Simulation summary

According to RPBE, the (001) facet of HfZrN2 (hafnium zirconium nitride) (space group P4/mmm) (slab: large) has a ΔE_H (RPBE) of -0.26 eV.